HISS run on O6 Pt1 Sr2 Ti1 (No. 87), (100) facet, 11.0 Å film finished: theoretical smallest direct gap = 2.928 eV
DFT (PBEsol) run on Cd5S2Se2Te (Cm), (010) surface, 8.6 Å film finished: theoretical smallest direct gap = 1.491 eV
HSE06 hybrid DFT run on ScAsSe (Pnma) finished: theoretical smallest direct gap = 1.071 eV
HSE06 hybrid DFT run on Ba2 H6 Mg1 (No. 225), (111) facet, 4.6 Å film finished: theoretical smallest direct gap = 4.054 eV
DFT (PBEsol) run on Ir1 S1 Sb1 (No. 29), (010) facet, 18.1 Å film finished: theoretical smallest direct gap = 0.454 eV
HSE06+D3 run on Pd3 S8 V2 (No. 164), free-standing 2D crystal, 2 layers finished: theoretical smallest direct gap = 2.511 eV
HISS run on B1 Ga4 P4 Sb1, film, in (11-20) orientation,, about 8 Å thick (on the ordered crystal's own axes) finished: theoretical smallest direct gap = 1.357 eV
r2SCAN meta-GGA run on ordered In0.5Al0.5Bi (No. 122), (110) facet, 7.0 Å film finished: theoretical smallest direct gap = 0.562 eV
vdW-DF3-opt1 run on CdSbO2Cl (P21/m), (010) surface, 10.0 Å film finished: theoretical smallest direct gap = 2.543 eV
HISS+SOC run on zinc-blende BePo (No. 216), (110) facet, 10.3 Å film finished: theoretical smallest direct gap = 2.174 eV
DFT-LDA run on Ag1 Rb2 S4 Ta1 (No. 70), (010) facet, 10.1 Å film finished: theoretical smallest direct gap = 1.673 eV
r2SCAN meta-GGA run on Cl2 Cu1 Li4 N1 (No. 71), (100) facet, 7.2 Å film finished: theoretical smallest direct gap = 0.696 eV